{"formula": "AlAg2", "sg": "Cmcm", "xc": "hybrid DFT (HSE06)", "density of states within about 0.2 eV of the Fermi level [states/eV per atom]": 0.243, "shear modulus (Hill average) [GPa]": 18.51, "Young's modulus (Hill average) [GPa]": 52.04, "Poisson's ratio (Hill average)": 0.405, "longitudinal speed of sound in a polycrystal [km/s]": 3.807, "transverse speed of sound in a polycrystal [km/s]": 1.519}
{"formula": "rhombohedral Ni3C", "xc": "DFT-PBEsol", "density of states within about 0.2 eV of the Fermi level [states/eV per atom]": 0.650}
{"formula": "Al5N3PAs", "sg": "R3m", "case": "at 10 GPa", "xc": "mBEEF", "density of states within about 0.2 eV of the Fermi level [states/eV per atom]": 0.116}
{"formula": "PtF2", "sg": "P4_2/mnm", "xc": "AM05", "remark": "doubtful: a missing or small moment may come from starting with too little spin, or none", "density of states within about 0.2 eV of the Fermi level [states/eV per atom]": 0.750}
{"formula": "InAu3Mg4", "sg": "P4/mmm", "xc": "rSCAN", "density of states within about 0.2 eV of the Fermi level [states/eV per atom]": 0.289}
{"formula": "half-Heusler ErNiSb", "sg": "F-43m", "case": "+2% biaxial strain in the (110) plane", "xc": "DFT (r2SCAN)", "density of states within about 0.2 eV of the Fermi level [states/eV per atom]": 2.071, "mean Fermi velocity [10⁵ m/s]": 0.174, "spin polarisation near the Fermi level [%]": -98.94, "largest spin moment on one atom [μB]": 2.938, "energy relative to the unstrained cell [meV/atom]": 9.752, "mean in-plane stress, positive in tension [GPa]": 3.558}
{"formula": "alpha-YC2", "case": "+2% uniaxial strain along [110], other dimensions held", "xc": "hybrid DFT (HSE06)", "density of states within about 0.2 eV of the Fermi level [states/eV per atom]": 0.220, "mean Fermi velocity [10⁵ m/s]": 10.50, "energy relative to the unstrained cell [meV/atom]": 3.622, "uniaxial stress, positive in tension [GPa]": 4.014}
{"formula": "BiIn", "sg": "P4/nmm", "case": "-3.6% biaxial strain in the (100) plane", "xc": "r2SCAN+D3(BJ)", "density of states within about 0.2 eV of the Fermi level [states/eV per atom]": 0.269}